compound; space group; case; method; remark; result
vanadium ruthenium cobalt silicide (VRuCoSi3); #160; biaxially strained by -2% in the (0001) plane; SevenNet-0 (machine-learned potential); -; "strain-induced change in total energy 1.894 meV/atom; average in-plane stress (tensile positive) -1.066 GPa"
Rh2ZnAl; P4/mmm; -; vdW-DF2; -; computed bandgap 0.00 eV
zirconium molybdenum germanide (ZrMo3Ge2); #107; fixed ZrTi3Ge2 cell; DFT-PBEsol; -; (ρλ)_c 11.95 10⁻¹⁶ Ω m²
intermetallic TaNb4Mo; #65; -; r2SCAN+SOC; -; density of states within about 0.2 eV of the Fermi energy 1.178 states/eV per atom
MgBeGe2As4; #82; -; PET-OMAD-S (machine-learned potential); -; mean atomic volume 22.1 Å^3/atom
Si2GeSn; #166; -; DFT-HSE06; doubtful; computed smallest valence-to-conduction band gap at the same k-point 0.355 eV
sodium zinc phosphide (Na4ZnP2); #166; -; DFT-r2SCAN; -; mean atomic volume 24.8 Å^3/atom
Nb4VN5; Amm2; -; DFT-PBEsol; -; "density of states within about 0.2 eV of the Fermi energy 0.147 states/eV per atom; isotropic shear modulus μ (Hill approximation) 228.5 GPa; Hill-averaged Young's modulus 558.7 GPa; Poisson's ratio νH in the Hill approximation 0.223; vL (polycrystal) 8.944 km/s; transverse elastic wave velocity in the polycrystal 5.343 km/s"
Sr2FeO2F2; #139; -; DFT-PBEsol; without LO-TO splitting; maximum zone-center phonon frequency (no LO-TO splitting) 480 cm^-1
Y4Se3STe2; #5; -; DFT (LDA); -; formation energy -1.79 eV atom⁻¹
GeSi7; #160; -; DFT-r2SCAN; -; "lowest optical phonon frequency at Γ (imaginary shown as negative) 82.56 cm^-1; lattice thermal conductivity at room temperature, averaged over x, y and z 74.07 W/(m·K); κL (⊥ c, 300 K) 86.78 W/(m·K); lattice thermal conductivity κL along c at room temperature 48.65 W/(m·K); orientation-averaged phonon thermal conductivity at room temperature for isotopically pure material 82.90 W/(m·K)"
calcium nickel oxide (CaNi4O8); #166; biaxially strained by +0.5% in the (0001) plane; PBEsol+DMFT; -; "largest persistent d-electron local moment in the paramagnet 1.773 μB; maximum short-time (τ = 0) d-shell moment 1.841 μB"